DFT results

In4AlAs5 [I-4] / DFT-HSE06 / calculated widest gap near the Fermi level: 0.916 eV / calculated gap between filled and empty levels: 0.916 eV